With DFT-r2SCAN, we obtain for a Si vacancy with added 3 H near the interface of SiO2 on the polar faces of 4H-SiC (3.2 Å into the 4H-SiC from interface 1, the Si face, (0001), of 4H-SiC against SiO2) (remark: one site in one model; the same calculation in HSE06 missed its lab check) a 0/-1 CTL referenced to the 4H-SiC VBM of 1.04 eV.